Simulation summary

Calculations on H migration by the interstitial mechanism in HfC (space group Fm-3m) (at the highest saddle for diffusion in three dimensions, H next to 4 C and 4 Hf) with DFT (r2SCAN) (remark: rough, from a coarse k-mesh) yield a relaxation volume of 1.5 Å^3. Calculations on substitutional Mg (MgGe) in germanium (Ge) (ground-state structure at each charge state q) with DFT (r2SCAN) yield a V_rel (q = -1, E_F = VBM) of 11.0 Å^3, a relaxation volume in charge state -1 with the Fermi level at the conduction band minimum of 3.5 Å^3, a strain derivative of the defect formation energy, dE_f/dε, for biaxial tension in the (001) plane, q = -1, E_F at the VBM of -64 meV/%, a lowest slope of formation energy vs. tensile strain among defect orientations, uniaxial stress along [110], charge -1, Fermi level at the valence band maximum of -55 meV/% and a formation energy change per unit tensile strain under [110] uniaxial stress, highest value over orientations, q = -1, E_F at the valence band maximum of -8 meV/%. With DFT (r2SCAN), we obtain for Li at an interstitial site (Li_{i}) in gallium(III) nitride (GaN) (ground-state structure at each charge state q) (remark: not checked against measurements) a V_rel (q = +1, E_F = VBM) of 5.3 Å^3, a relaxation volume in charge state +1 with the Fermi level at the conduction band minimum of 11.0 Å^3, a strain derivative of the defect formation energy, dE_f/dε, for biaxial tension in the (001) plane, q = +1, E_F at the VBM of -133 meV/% and a slope of defect formation energy vs. tensile strain, uniaxial stress along [100], charge +1, Fermi level at the valence band edge of -45 meV/%. With hybrid DFT (HSE06), we obtain for Cu at an interstitial site (Cu_{i}) in aluminum arsenide (AlAs) (in the lowest-energy configuration along its migration path) (remark: not checked against measurements) a V_rel (q = +1, E_F = VBM) of 6.3 Å^3 and a relaxation volume in charge state +1 with the Fermi level at the conduction band minimum of 2.9 Å^3. Calculations on the Al–vacancy complex (AlHf–VO) in monoclinic hafnia (space group P21/c) (ground-state structure at each charge state q) with DD-r²SCAN (remark: not checked against measurements) yield a relaxation volume in charge state 0 of -2.9 Å^3. With DFT (PBEsol), we obtain for W on Ni's site next to a vacancy of Ni in MnP-type NiSi (space group Pnma) (in the lowest form on its migration path) (remark: a rival form or path lies close; not checked against measurements) a relaxation volume of 4.4 Å^3. Calculations on F substituting for Ta in an off-center position in cubic tantalum metal (Ta) (space group Im-3m) with DFT (r2SCAN) yield a defect relaxation volume (216-site supercell) of -3.2 Å^3, a nearest defect atom–Ta distance of 2.22 Å, a distance of the F defect atom from the centre of its site of 1.30 Å and a Q_Bader(F), defect atom of -0.85 e. Calculations on the Ti–O complex (Ti_{In}–O_{i}) in bixbyite indium(III) oxide (space group Ia-3) (ground-state structure at each charge state q) with DD-r²SCAN (remark: not checked against measurements) yield a V_rel (q = -1, E_F = VBM) of 3.0 Å^3, a relaxation volume in charge state -1 with the Fermi level at the conduction band minimum of -2.7 Å^3, a minimum dE_f/dε over defect orientations for biaxial tensile strain in the (001) plane, q = -1, E_F at the VBM of -59 meV/%, a (dE_f/dε_∥)_max over orientations, (001) biaxial strain, tension positive, q = -1, E_F = E_VBM of -20 meV/%, a lowest slope of formation energy vs. tensile strain among defect orientations, uniaxial stress along [110], charge -1, Fermi level at the valence band maximum of -66 meV/% and a formation energy change per unit tensile strain under [110] uniaxial stress, highest value over orientations, q = -1, E_F at the valence band maximum of 49 meV/%. Calculations on Be at the Al position (BeAl) in α-aluminum oxide (space group R-3c) (ground-state structure at each charge state q) with DD-r²SCAN (remark: not checked against measurements) yield a V_rel (q = +1, E_F = VBM) of 1.9 Å^3 and a relaxation volume in charge state +1 with the Fermi level at the conduction band minimum of 9.9 Å^3. Calculations on Bi at the Si position (BiSi) in α-quartz silicon dioxide (space group P3221) (ground-state structure at each charge state q) with hybrid DFT (HSE06) (remark: not checked against measurements) yield a relaxation volume in charge state 0 of 21.4 Å^3. Calculations on germanium occupying the carbon site at a triple Shockley fault with (5,3) stacking on the (0001) plane of hexagonal silicon carbide (SiC) (space group P63mc) (4H, Zhdanov sequence towards the Si face, q = 0) with r²SCAN (VASP) yield a relaxation volume far from the fault of 16.6 Å^3. With DFT (r2SCAN), we obtain for Sb at the N position (SbN) in β-silicon nitride (space group P63/m) (ground-state structure at each charge state q) (remark: not checked against measurements) a relaxation volume in charge state 0 of 15.9 Å^3, a dE_f/dε for biaxial strain in the (001) plane, tension positive, q = 0 of -388 meV/%, a strain derivative of the defect formation energy for uniaxial stress along [100] (tensile strain positive), charge state 0, minimum over defect orientations of -296 meV/% and a strain derivative of the defect formation energy for uniaxial stress along [100] (tensile strain positive), charge state 0, maximum over defect orientations of 107 meV/%. Calculations on the vacancy (VCu) in copper (Cu) with DFT (r2SCAN) (remark: the same calculation in PBEsol missed its lab check) yield a relaxation volume of -3.9 Å^3, a biaxial strain coefficient of the formation energy, (111) plane, tensile strain positive of 50 meV/% and a ∂E_form/∂ε for [100] uniaxial loading with free lateral relaxation, tensile strain positive of 7 meV/%. With r²SCAN (VASP), we obtain for Sc_Ga at the (111) intrinsic stacking fault in cubic gallium(III) phosphide (GaP) (space group F-43m) (net charge 0 e) a relaxation volume far from the fault of 11.4 Å^3. Calculations on interstitial Cr in wurtzite AlN (space group P63mc) (in the lowest form on its migration path) with DFT (r2SCAN) (remark: not checked against measurements) yield a relaxation volume in charge state 0 of 8.3 Å^3. With DD-r²SCAN, we obtain for the vacancy–vacancy complex (VGe–VO) in α-quartz germania (ground-state structure at each charge state q) (remark: not checked against measurements) a V_rel (q = +1, E_F = VBM) of -18.8 Å^3 and a relaxation volume in charge state +1 with the Fermi level at the conduction band minimum of -11.3 Å^3. Calculations on Fe at the Ni position (FeNi) in cubic nickel monoaluminide (NiAl) (space group Pm-3m) with DFT (r2SCAN) (remark: it's magnetic in only some functionals) yield a defect relaxation volume (216-site supercell) of 0.7 Å^3, a nearest defect atom–Al distance of 2.47 Å, a Q_Bader(Fe), defect atom of -2.15 e and a μ_Fe of the defect atom (local, > 0 if aligned with the cell moment) of 1.45 μ_B. Calculations on substitutional Au (AuSi) in silicon (Si) (ground-state structure at each charge state q) with DD-r²SCAN (remark: the spin is unsure) yield a relaxation volume in charge state 0 of 2.3 Å^3, a (dE_f/dε_∥)_min over orientations, (001) biaxial strain, tension positive, q = 0 of -139 meV/%, a maximum dE_f/dε over defect orientations for biaxial tensile strain in the (001) plane, charge state 0 of 42 meV/%, a strain derivative of the defect formation energy for uniaxial stress along [110] (tensile strain positive), charge state 0, minimum over defect orientations of -110 meV/% and a strain derivative of the defect formation energy for uniaxial stress along [110] (tensile strain positive), charge state 0, maximum over defect orientations of 20 meV/%. With DFT (r2SCAN), we obtain for B on Si's site next to a vacancy of Si in zinc-blende SiGe (space group F-43m) (an ordered alloy, in its lowest form at each charge) (remark: not checked against measurements) a relaxation volume in charge state 0 of -23.9 Å^3, a (dE_f/dε_∥)_min over orientations, (001) biaxial strain, tension positive, q = 0 of 150 meV/%, a maximum dE_f/dε over defect orientations for biaxial tensile strain in the (001) plane, charge state 0 of 190 meV/%, a strain derivative of the defect formation energy for uniaxial stress along [110] (tensile strain positive), charge state 0, minimum over defect orientations of 42 meV/% and a strain derivative of the defect formation energy for uniaxial stress along [110] (tensile strain positive), charge state 0, maximum over defect orientations of 141 meV/%. With DD-r²SCAN, we obtain for the Li–vacancy complex (LiGa–VO) in beta-gallium(III) oxide (ground-state structure at each charge state q) (remark: not checked against measurements) a V_rel (q = +1, E_F = VBM) of 3.0 Å^3 and a relaxation volume in charge state +1 with the Fermi level at the conduction band minimum of 10.2 Å^3. Calculations on S on Ir's site in Ir (space group Fm-3m) with DFT (r2SCAN) yield a defect relaxation volume (216-site supercell) of 2.6 Å^3, a nearest defect atom–Ir distance of 2.34 Å, a distance of the S defect atom from the centre of its site of 0.62 Å and a Q_Bader(S), defect atom of -0.18 e. With DD-r²SCAN, we obtain for a Ga-on-As antisite (GaAs) in CuAu-type InGaAs2 (atomically ordered alloy, global-minimum geometry for each charge state q) (remark: not checked against measurements) a V_rel (q = -1, E_F = VBM) of 3.2 Å^3, a relaxation volume in charge state -1 with the Fermi level at the conduction band minimum of -12.8 Å^3, a strain derivative of the defect formation energy, dE_f/dε, for biaxial tension in the (001) plane, q = -1, E_F at the VBM of 61 meV/%, a minimum strain derivative of the defect formation energy over orientations, uniaxial tension along [100] of the tetragonal cell, charge state -1, Fermi level at the VBM of -7 meV/% and a max. dE_f/dε over orientations (uniaxial stress ∥ [100], tetragonal cell, tensile ε > 0, q = -1, E_F = E_VBM) of 67 meV/%. Calculations on Cu at an interstitial site (Cu_{i}) in baddeleyite (zirconium dioxide) (in the lowest-energy configuration along its migration path) with hybrid DFT (HSE06) (remark: not checked against measurements) yield a V_rel (q = +1, E_F = VBM) of 6.3 Å^3 and a relaxation volume in charge state +1 with the Fermi level at the conduction band minimum of 5.7 Å^3. With DD-r²SCAN, we obtain for the N–C complex (N_{C}–C_{i}) in diamond (carbon) (ground-state structure at each charge state q) a V_rel (q = -1, E_F = VBM) of 10.0 Å^3, a relaxation volume in charge state -1 with the Fermi level at the conduction band minimum of 9.1 Å^3, a minimum dE_f/dε over defect orientations for biaxial tensile strain in the (001) plane, q = -1, E_F at the VBM of -749 meV/%, a (dE_f/dε_∥)_max over orientations, (001) biaxial strain, tension positive, q = -1, E_F = E_VBM of -72 meV/%, a lowest slope of formation energy vs. tensile strain among defect orientations, uniaxial stress along [110], charge -1, Fermi level at the valence band maximum of -371 meV/% and a formation energy change per unit tensile strain under [110] uniaxial stress, highest value over orientations, q = -1, E_F at the valence band maximum of -12 meV/%. Calculations on F at an interstitial site (F_{i}) in niobium metal (Nb) (in the lowest-energy configuration along its migration path) with DFT (r2SCAN) (remark: the same calculation in PBEsol missed its lab check) yield a relaxation volume of 10.9 Å^3. Calculations on Mn at the Al position (MnAl) in tetragonal copper dialuminide (CuAl2) (space group I4/mcm) with DFT (r2SCAN) yield a defect relaxation volume (192-site supercell) of -1.1 Å^3, a nearest defect atom–Cu distance of 2.63 Å, a distance of the Mn defect atom from the centre of its site of 0.08 Å, a Q_Bader(Mn), defect atom of 0.32 e and a μ_Mn of the defect atom (local, > 0 if aligned with the cell moment) of 3.78 μ_B. With DFT (r2SCAN), we obtain for B substituting for W in an off-center position in tetragonal tungsten disilicide (WSi2) (space group I4/mmm) a defect relaxation volume (225-site supercell) of 2.6 Å^3, a nearest defect atom–Si distance of 1.95 Å, a distance of the B defect atom from the centre of its site of 1.30 Å and a Q_Bader(B), defect atom of -1.82 e. With HSEsol, we obtain for the vacancy–vacancy complex (VCu–VCu) in cuprite (copper(I) oxide) (ground-state structure at each charge state q) (remark: not checked against measurements) a relaxation volume in charge state 0 of -16.4 Å^3. Calculations on C at the N position (CN) in orthorhombic disilicon dinitride oxide (Si2N2O) (space group Cmc21) (ground-state structure at each charge state q) with hybrid DFT (HSE06) (remark: not checked against measurements) yield a relaxation volume in charge state 0 of 5.4 Å^3. With DFT (r2SCAN), we obtain for Co at the Si position (CoSi) in hexagonal niobium disilicide (NbSi2) (space group P6222) a defect relaxation volume (243-site supercell) of 0.9 Å^3, a nearest defect atom–Si distance of 2.50 Å, a Q_Bader(Co), defect atom of -0.18 e and a μ_Co of the defect atom (local, > 0 if aligned with the cell moment) of 1.61 μ_B. Calculations on Ge at an interstitial site (Ge_{i}) in gallium(III) arsenide (GaAs) (in the lowest-energy configuration along its migration path) with hybrid DFT (HSE06) (remark: the same calculation in r2SCAN missed its lab check) yield a V_rel (q = +2, E_F = VBM) of 22.7 Å^3 and a relaxation volume in charge state +2 with the Fermi level at the conduction band minimum of 60.2 Å^3. With RPBE, we obtain for P on Mo's site in α-MoSi2 (space group I4/mmm) (remark: not checked against measurements) a relaxation volume of 7.0 Å^3, a biaxial strain coefficient of the formation energy, (001) plane, tensile strain positive of -138 meV/%, a strain sensitivity of the defect formation energy under [100] uniaxial tensile stress, signed minimum over orientations of -83 meV/% and a maximum ∂E_form/∂ε over orientations, uniaxial tension along [100] with lateral relaxation of -21 meV/%.